DFT results

LDA gives V4Pd5Pt3 (space group C2) (+4.5% biaxial strain in the (001) plane, other dimensions held) a DOS within ~0.4 eV of EF of 0.934 states/eV per atom.

r2SCAN+D3(BJ) predicts that Au2N4TeSe (space group P-1) (P-1 ordered phase, 67% dissimilar pairs) has a formation energy per atom of -0.02 eV per atom.

GGA-PBEsol predicts that GeSnC (space group I41md) (remark: doubtful: it relaxed to a cell whose proportions differ from the given one's by over 8%) has a volume per atom of 18.3 Å³ per atom.

PET-MAD-S 1.6+D3(BJ) (machine-learned potential) predicts that C20H18 (space group C2) (pressure: 4.5 GPa) has a minimum optical phonon frequency ω_min at the Γ point (imaginary modes negative) of 69.99 1/cm.